Computed values

[hybrid DFT (HSE06)] gallium(III) nitride, Mn_Ga-Sn_Ga associate, charge +1, spin 2, about C1 symmetry, nucleus: Sn with 4 N at 2.02 to 2.05 Å, part of the defect, 3.27 Å from the atom with the most spin: net spin on the atom (in its Voronoi cell) = 0.008 electrons, net s spin on the atom (in its PAW sphere) = 0.003 electrons, net p spin on the atom (in its PAW sphere) = 0.003 electrons, net d spin on the atom (in its PAW sphere) = 0.004 electrons, net f spin on the atom (in its PAW sphere) = 0.001 electrons
[hybrid DFT (HSE06)] zinc-blende GaP in F-43m, Ga on P's site, charge -1, spin 1/2, about Cs symmetry, nucleus: P with 4 Ga at 2.36 to 2.37 Å, 3.9 Å from the atom with the most spin, mean of 2 alike: net spin on the atom (in its Voronoi cell) = 0.053 electrons, net s spin on the atom (in its PAW sphere) = 0.004 electrons, net p spin on the atom (in its PAW sphere) = 0.026 electrons, net d spin on the atom (in its PAW sphere) = 0.002 electrons